Computed values

Compound & Case & Theory & Remark & Binding energy of occupied level 17 counted down from the HOMO, degenerate levels counted once [eV] & Binding energy of occupied level 18 counted down from the HOMO, degenerate levels counted once [eV] \\
\hline
gaseous i-C3F7I & name: heptafluoro-2-iodopropane & G0W0@ωB97X-D3(BJ)//ωB97X-D3(BJ) & not checked against measurements & 26.9 & 39.1 \\